K2SnBr6 (space group P4/mnc) / r²SCAN+rVV10 (on a learned potential's structures, which DFT didn't relax again where its forces were small, with any size correction from that potential's own relaxations) / migration barrier for vacancy-mediated Br diffusion: 0.85 eV